Formula	Symmetry	Case	Theory	Remark	Result
Tl2Na2PBr	P4mm	-	DFT-LDA	-	theoretical band gap 0.0 eV
Ga3PO7	R3m	+1% biaxial strain in the (0001) plane	HSE06@PBE	-	theoretical band gap 4.7 eV
CdI2-type HfSe2	-	-	MACE-MPA-0+D3(BJ) (machine-learned potential)	-	Voigt–Reuss–Hill shear modulus 25.80 GPa; Young's modulus (Voigt–Reuss–Hill average) 60.50 GPa; c11 113.8 GPa; c12 13.48 GPa; c13 5.66 GPa; c33 38.24 GPa
Hg3SeTe2	P3m1	-	DFT (PBE)	-	E_form -0.2 eV atom⁻¹
SbBN2	P-6m2	-	r2SCAN+rVV10	-	theoretical band gap 0.0 eV
HfV	Cmmm	on the lattice of TaV	vdW-DF-cx	-	total magnetic moment per atom 0.0 Bohr magnetons per atom
In3Ga2AlP6	#156	-	DFT (PBEsol)	-	ρ 4.245 g/cm^3; mean distance to the closest neighbouring atom 2.416 angstrom; a 3.989 angstrom; length of lattice vector c 19.77 angstrom; average P-site bond length (4 nearest neighbors) 2.454 angstrom
GeH4	#63	-	DFT (PBEsol)	-	near-Fermi-level density of states (DOS, window half-width ≈ 0.2 eV) 0.138 states/eV per atom
B2 PdAl	-	-	DFT (PBE)	-	c44 80.53 GPa; ν (Hill average) 0.352; isotropic aggregate VP 5.417 km/s; transverse sound velocity vt of the polycrystalline aggregate 2.589 km/s; Debye temperature from elastic constants 354.6 K
NaAg2BiS4	#121	-	DFT-LDA	doubtful	length of lattice vector c 10.44 angstrom
HfV2IrO8	#12	-	DFT-LDA	-	total magnetic moment per atom 0.0 Bohr magnetons per atom
TaW	#221	-	DFT (PBE)	-	ρ 17.74 g/cm^3; mean distance to the closest neighbouring atom 2.809 angstrom